Simulation summary

Compound; Functional; Remark; Standard deviation over samples of the activation energy of the defect's diffusivity (charge +1, 100 to 400 °C) [eV]
interstitial H in amorphous In-Ge oxide (In:Ge = 5:1); HSE06 (relaxed in HSE06) + transition-state theory with r2SCAN prefactors; "a learned potential made the glass; the activation energy is too high, to judge by measurements on In-Ga-Zn oxides"; 0.20